Compound & Space group & Method & Calculated energy gap [eV] \\
\hline
cubic ordered Ba0.25Sr0.75Te & Pm-3m & r²SCANh & 2.58 \\